With TASK, we obtain for interstitial C near the interface of nitrided SiO2 on 4H-SiC(11-20) (7.3 Å into the 4H-SiC from interface 2, bonded to 1 C + 2 Si at charge +2, bonded to 1 C + 3 Si at charge -2) (remark: one site in one model; shallow levels aren't counted) a stable charge with the Fermi level at the VBM of 4H-SiC of 2 e and a stable charge with the Fermi level at the CBM of 4H-SiC of -2 e.